crystal & method & result \\
\hline
TiC on 1.8 nm HfO2 and 0.7 nm SiO2, cap plane with 1 Al, oxygen plane with 2 N & our DFT code (PBE) & gate threshold voltage -0.0676 V; effective work function 4.14 eV; ideal work of adhesion 7.75 J/m2 \\
TiN on a 2.3 nm/0.5 nm HfO$_2$/SiO$_2$ gate dielectric (3 N in the O plane) & drift-diffusion with the PBEsol/HSE06 barrier & gate threshold voltage -0.0359 V \\
NbN-gated stack (high-k: 2.5 nm HfO$_2$, IL: 0.4 nm SiO$_2$) incorporating 3 N (O plane) and 4 Ir (contact plane) & VASP (PBE) & gate threshold voltage 0.159 V; log10 gate leakage -4.64 A/cm²; channel carrier density n$_s$ 9.72 10¹²/cm²; effective work function 4.36 eV \\
HfN-gated stack (high-k: 2.6 nm HfO$_2$, IL: 0.4 nm SiO$_2$) incorporating 2 N (O plane) and 1 Pt (contact plane) & our DFT code (PBE) & gate threshold voltage -0.443 V; log10 gate leakage -2.23 A/cm²; effective work function 3.76 eV; ideal work of adhesion 7.19 J/m2 \\
TaC-gated stack (high-k: 2.5 nm HfO$_2$, IL: 0.5 nm SiO$_2$) incorporating 3 N (O plane) and 4 Ru (contact plane) & VASP (PBE) & gate threshold voltage 0.564 V; log10 gate leakage -7.50 A/cm²; effective work function 4.77 eV \\
MoC-gated stack (high-k: 2.8 nm HfO$_2$, IL: 0.4 nm SiO$_2$) incorporating 1 N (O plane) and 2 Pt (contact plane) & our DFT code (LDA) & gate threshold voltage 0.404 V; log10 gate leakage -7.30 A/cm²; channel carrier density n$_s$ 4.70 10¹²/cm²; effective work function 4.61 eV; ideal work of adhesion 3.76 J/m2 \\